First-principles data

crystal & system & theory & remark & initial-state zinc 1s core-electron binding energy minus its mean value in the film without defects [eV] & initial-state contribution to the Zn 1s binding energy shift, referenced to the same atom with no defect present [eV] \\
\hline
amorphous InGaZnO4 & Zn atom (bonded to 4 O; 2.56 Å from the defect) at an O vacancy holding two H (charge 0; as two H on metals; the missing O was bonded to 3 In and 1 Zn; nearest metals In at 1.8 Å, Zn at 2.0 Å, In at 2.2 Å, In at 2.6 Å and Ga at 3.5 Å) & r2SCAN & not checked against measurements; a learned potential made the glass; includes a lasting rearrangement of the glass; with the core hole its sign may differ & 0.48 & 0.14 \\